Simulation summary

Ba2CdBi2 (Cmc21); r²SCAN; hole mass (harmonic mean over directions): 0.162 m_e; highest zone-centre vibration of the computed cell: 114.1 cm⁻¹
Au6 In1 (C2/m, monoclinic); GGA-PBEsol; density of states within about 0.4 eV of the Fermi level: 0.293 states/eV per atom; shear modulus (Hill average): 22.67 GPa; Young's modulus (Hill average): 64.85 GPa; highest zone-centre vibration of the computed cell: 140.9 cm⁻¹; Poisson's ratio (Hill average): 0.430; longitudinal speed of sound in a polycrystal: 3.247 km/s
Ba2 O6 Sr1 W1 (Fm-3m, cubic); GGA-PBEsol (remark: without LO-TO splitting); top optical phonon: 844 cm⁻¹
Al5 Ir2 Rh3 (P4/mmm, tetragonal); optB86b-vdW (remark: doubtful: it includes the strain energy of another functional's geometry); energy of formation: -1.02 eV per atom